Calculated properties

Within PBEsol ΔSCF on r2SCAN+rVV10 geometries, a Cl atom (in BCl2; bonded to B, and to Zn of the surface) of reacted BCl3 (split into BCl2 (on O and Zn) and Cl (on Zn)) on bare wurtzite ZnO(10-10) (coverage 0.75 per nm²) (remark: its lab check passed, but had no case like this; other products may be lower) is found to have a core-level Cl 2p3/2 binding energy (from the vacuum level of the adsorbate-free surface, calibrated to one measured line) of 205.89 eV.

Within r2SCAN ΔSCF on r2SCAN+rVV10 geometries, a Cl atom (bonded to Ta; Cl-Ta 2.31 Å; one of 2 alike) of intact adsorbed TaCl5 on clean monoclinic HfO2(-111) surface (coverage 0.76 per nm²) (remark: its lab check passed, but had no case like this) is found to have a core-level Cl 2p3/2 binding energy (from the vacuum level of the adsorbate-free surface, calibrated to one measured line) of 204.22 eV.

A Cl atom (bonded to Mo; one of 2 alike) of intact adsorbed MoOCl4 on Ir(111)-(2×2)-O (θ = 1/4, fcc sites) (coverage 0.98 per nm²) was studied in PBEsol ΔSCF on r2SCAN+rVV10 geometries (remark: its lab check passed, but had no case like this; at best metastable, as a reacted form is lower), where its core-level Cl 2p3/2 binding energy (from the Fermi level, calibrated to one measured line) equals 197.47 eV.